{"compound": "aluminium nitride", "system": "Ge(Al)–N(i) pair, charge +1, spin 1/2, about Cs symmetry, nucleus: N with 1 N at 1.34 Å, 1 Ge at 1.83 Å and 1 Al at 1.88 Å, part of the defect and with the most spin", "method": "HSE", "¹⁴N A-tensor eigenvalue of smallest magnitude [MHz]": -7.38, "¹⁴N A-tensor eigenvalue of intermediate magnitude [MHz]": -8.59, "largest-magnitude principal component of the nitrogen-14 hyperfine interaction [MHz]": 81.9, "core spin-polarisation contribution to the ¹⁴N Fermi contact term [MHz]": -29.9}
{"compound": "gallium mononitride", "system": "Mn(Ga)–P(N) pair, charge +2, spin 1, about C3v symmetry, nucleus: N with 1 Mn at 1.80 Å and 3 Ga at 2.02 to 2.04 Å, 1.8 Å from the atom with the most spin, mean of 3 alike", "method": "HSE", "¹⁴N A-tensor eigenvalue of smallest magnitude [MHz]": 0.81, "¹⁴N A-tensor eigenvalue of intermediate magnitude [MHz]": -4.04, "largest-magnitude principal component of the nitrogen-14 hyperfine interaction [MHz]": -9.31, "core spin-polarisation contribution to the ¹⁴N Fermi contact term [MHz]": 2.74}
{"compound": "hexagonal boron nitride", "system": "Si(B)–V(B) pair, at the measured lattice, charge -1, spin 1/2, about C1 symmetry, nucleus: N with 2 B at 1.39 Å, 2.61 Å from the atom with the most spin", "method": "HSE", "¹⁴N A-tensor eigenvalue of smallest magnitude [MHz]": 57.2, "¹⁴N A-tensor eigenvalue of intermediate magnitude [MHz]": 59.0, "largest-magnitude principal component of the nitrogen-14 hyperfine interaction [MHz]": 96.7, "core spin-polarisation contribution to the ¹⁴N Fermi contact term [MHz]": -12.3}